{"formula": "Al1 B4 Ir4 Zn1", "sg": "C2/m", "case": "(110) surface, 11.3 Å film", "xc": "PBEsol", "mean distance to the nearest neighbour [Å]": 2.168, "distance between the film's outermost nuclei [Å]": 10.48, "shortest distance between two atoms [Å]": 1.935}
{"formula": "ZnO", "sg": "F-43m", "case": "(110) surface, 9.8 Å film", "xc": "PBE", "mean distance to the nearest neighbour [Å]": 1.949, "distance between the film's outermost nuclei [Å]": 8.203, "shortest distance between two atoms [Å]": 1.876}
{"formula": "Cd1 I4 Mg1", "sg": "C2/m", "case": "2D sheet, 2 layers", "xc": "PBE+D3(BJ)", "mean distance to the nearest neighbour [Å]": 2.938, "height between the outermost atoms [Å]": 10.30, "mean spacing of the layers [Å]": 6.857}
{"formula": "Re2 S6 W1", "case": "2D sheet", "xc": "PBE", "mean distance to the nearest neighbour [Å]": 2.411, "height between the outermost atoms [Å]": 3.142, "lattice constant a [Å]": 5.501, "mean distance from Re to its 6 nearest neighbours [Å]": 2.410}
{"formula": "Pd2GeSi", "sg": "P21", "case": "(100) surface, 14.8 Å film", "xc": "PBEsol", "mean distance to the nearest neighbour [Å]": 2.469, "distance between the film's outermost nuclei [Å]": 13.43, "shortest distance between two atoms [Å]": 2.391}
{"formula": "marcasite-type ruthenium diarsenide", "sg": "Pnnm", "case": "(100) surface, 8.2 Å film", "xc": "PBE", "mean distance to the nearest neighbour [Å]": 2.416, "distance between the film's outermost nuclei [Å]": 7.392, "shortest distance between two atoms [Å]": 2.380}
{"formula": "S4 Sn1 V1", "sg": "C2/m", "case": "2D sheet, 2 layers", "xc": "PBE+D3(BJ)", "mean distance to the nearest neighbour [Å]": 2.390, "height between the outermost atoms [Å]": 8.426, "mean spacing of the layers [Å]": 5.500}
{"formula": "C1 Hf1 N1 Zr1", "sg": "R3m", "case": "(11-20) surface, 4.9 Å film", "xc": "PBEsol", "mean distance to the nearest neighbour [Å]": 2.184, "distance between the film's outermost nuclei [Å]": 3.297, "shortest distance between two atoms [Å]": 2.144}
{"formula": "wurtzite silver(I) bromide", "case": "(11-20) surface, 13.1 Å film", "xc": "PBEsol", "mean distance to the nearest neighbour [Å]": 2.602, "distance between the film's outermost nuclei [Å]": 10.84, "shortest distance between two atoms [Å]": 2.581}
{"formula": "tetragonal tungsten silicide", "case": "(001) surface, 3.9 Å film", "xc": "PBEsol", "mean distance to the nearest neighbour [Å]": 2.515, "distance between the film's outermost nuclei [Å]": 2.482, "shortest distance between two atoms [Å]": 2.481}
{"formula": "Fe1 Ni1", "sg": "R-3m", "case": "(11-20) surface, 6.2 Å film", "xc": "PBEsol", "mean distance to the nearest neighbour [Å]": 2.399, "distance between the film's outermost nuclei [Å]": 4.886, "shortest distance between two atoms [Å]": 2.355}
{"formula": "6R-CaGe2", "sg": "R-3m", "case": "(11-20) surface, 6.0 Å film", "xc": "PBEsol", "mean distance to the nearest neighbour [Å]": 2.637, "distance between the film's outermost nuclei [Å]": 4.561, "shortest distance between two atoms [Å]": 2.460}
{"formula": "cubic dititanium carbide", "case": "(001) surface, 6.5 Å film", "xc": "PBE", "mean distance to the nearest neighbour [Å]": 2.080, "distance between the film's outermost nuclei [Å]": 4.424, "shortest distance between two atoms [Å]": 2.060}
{"formula": "Cd1 Sn1 Te2", "sg": "R-3m", "case": "(11-20) surface, 4.5 Å film", "xc": "PBE", "mean distance to the nearest neighbour [Å]": 2.846, "distance between the film's outermost nuclei [Å]": 2.511, "shortest distance between two atoms [Å]": 2.818}
{"formula": "Mg1 Pb1", "sg": "R-3m", "case": "(11-20) surface, 8.9 Å film", "xc": "PBE", "mean distance to the nearest neighbour [Å]": 3.114, "distance between the film's outermost nuclei [Å]": 7.006, "shortest distance between two atoms [Å]": 3.063}
{"formula": "B2 CoFe", "case": "(110) surface, 5.9 Å film", "xc": "PBEsol", "mean distance to the nearest neighbour [Å]": 2.390, "distance between the film's outermost nuclei [Å]": 3.983, "shortest distance between two atoms [Å]": 2.352}
{"formula": "Hf1 N2 Zr1", "sg": "P4/mmm", "case": "(110) surface, 6.8 Å film", "xc": "PBEsol", "mean distance to the nearest neighbour [Å]": 2.200, "distance between the film's outermost nuclei [Å]": 4.752, "shortest distance between two atoms [Å]": 2.123}
{"formula": "Y2C", "case": "(11-20) film, about 7 Å thick, with La for the outermost Y", "xc": "PBEsol", "mean distance to the nearest neighbour [Å]": 2.339, "height between the outermost atoms [Å]": 5.622, "distance from a replaced site to the nearest atom of the rest of the film [Å]": 2.354}
{"formula": "C49 hafnium digermanide", "case": "(001) surface, 9.4 Å film", "xc": "PBEsol", "mean distance to the nearest neighbour [Å]": 2.639, "distance between the film's outermost nuclei [Å]": 7.771, "shortest distance between two atoms [Å]": 2.528}
{"formula": "Co1 Fe2", "sg": "Fmmm", "case": "(100) surface, 7.1 Å film", "xc": "PBE", "mean distance to the nearest neighbour [Å]": 2.391, "distance between the film's outermost nuclei [Å]": 5.603, "shortest distance between two atoms [Å]": 2.368}
{"formula": "Nb2 Ru9 Ta1", "sg": "P-3m1", "case": "(0001) surface, 13.3 Å film", "xc": "PBEsol", "mean distance to the nearest neighbour [Å]": 2.644, "distance between the film's outermost nuclei [Å]": 11.00, "shortest distance between two atoms [Å]": 2.596}
{"formula": "Ni1 Pt1 Si2", "sg": "Pmn2_1", "case": "(100) surface, 3.5 Å film", "xc": "PBE", "mean distance to the nearest neighbour [Å]": 2.247, "distance between the film's outermost nuclei [Å]": 1.739, "shortest distance between two atoms [Å]": 2.201}
{"formula": "SnBiSbTe4", "sg": "R3m", "case": "sheet, 2 layers", "xc": "rev-vdW-DF2", "mean distance to the nearest neighbour [Å]": 3.100, "height between the outermost atoms [Å]": 25.21, "mean spacing of the layers [Å]": 14.01}
{"formula": "α-quartz GeO2", "sg": "P3221", "case": "(0001) surface, 5.8 Å film", "xc": "PBE", "mean distance to the nearest neighbour [Å]": 1.711, "distance between the film's outermost nuclei [Å]": 5.108, "shortest distance between two atoms [Å]": 1.639}
{"formula": "chalcopyrite zinc silicon diphosphide", "case": "(110) surface, 9.6 Å film", "xc": "PBE", "mean distance to the nearest neighbour [Å]": 2.264, "distance between the film's outermost nuclei [Å]": 8.486, "shortest distance between two atoms [Å]": 2.153}
{"formula": "As1 Ga2 N1", "sg": "P3m1", "case": "(11-20) surface, 9.0 Å film", "xc": "PBEsol", "mean distance to the nearest neighbour [Å]": 2.094, "distance between the film's outermost nuclei [Å]": 8.571, "shortest distance between two atoms [Å]": 1.826}
{"formula": "Ni1 Pd1 Se1 Te1", "sg": "P3m1", "case": "(11-20) surface, 5.9 Å film", "xc": "PBE", "mean distance to the nearest neighbour [Å]": 2.466, "distance between the film's outermost nuclei [Å]": 4.099, "shortest distance between two atoms [Å]": 2.341}
{"formula": "O5 Ti1 W1", "sg": "Pmn2_1", "case": "(100) surface, 7.6 Å film", "xc": "PBE", "mean distance to the nearest neighbour [Å]": 1.778, "distance between the film's outermost nuclei [Å]": 6.527, "shortest distance between two atoms [Å]": 1.701}
{"formula": "S1 Sb2 Se1 Te1", "sg": "R3m", "case": "2D sheet, 3 layers", "xc": "r2SCAN+D3(BJ)", "mean distance to the nearest neighbour [Å]": 2.821, "height between the outermost atoms [Å]": 26.47, "mean spacing of the layers [Å]": 9.730}
{"formula": "monoclinic silver(I) carbonate", "case": "(001) surface, 5.0 Å film", "xc": "PBE", "mean distance to the nearest neighbour [Å]": 1.563, "distance between the film's outermost nuclei [Å]": 3.507, "shortest distance between two atoms [Å]": 1.279}
{"formula": "Ge1 Mg5", "sg": "R32", "case": "(10-10) surface, 7.8 Å film", "xc": "PBE", "mean distance to the nearest neighbour [Å]": 2.833, "distance between the film's outermost nuclei [Å]": 6.902, "shortest distance between two atoms [Å]": 2.737}
{"formula": "Cd2 Cl6 Zn1", "sg": "C2/m", "case": "2D sheet, 2 layers", "xc": "PBE+D3(BJ)", "mean distance to the nearest neighbour [Å]": 2.551, "height between the outermost atoms [Å]": 8.847, "mean spacing of the layers [Å]": 5.887}